First-principles data

crystal; case; method; remark; transition level above valence band of Si0.5Ge0.5 (0/-1) [eV]
H_i near the SiO2/Si-strained Si0.5Ge0.5(001) interface; z = 5.4 Å into a-SiO2 (z = 0 at interface 1), nearest bonded atoms 1 O at q = +1 and 1 Si at q = -1; TASK; "one site in one model; one charge is only metastable; its depth differs with its charge; the same calculation in HSE06 missed its lab check"; -0.18